DFT results

* amorphous SiO2 with 4.1×10¹⁴ OH/cm², tetraisopropoxohafnium adsorbed on a full inhibitor layer of bis(dimethylamino)dimethylsilane (bound by SiMe2(NMe2)2 + H* → SiC4H12N* + C2H7N; 2.1 per nm²), 1.45 nm² surface unit cell, gas-phase pressure of 10 Pa: transition-state theory on HSE06-D3(BJ)//r2SCAN+rVV10 (remark: not checked against measurements; one patch of a glass that a learned potential made; the slab has a lower form; with estimated vibrations) log10(θ) at adsorption-desorption equilibrium for the intact molecule, 250 °C, reactions ignored -8.7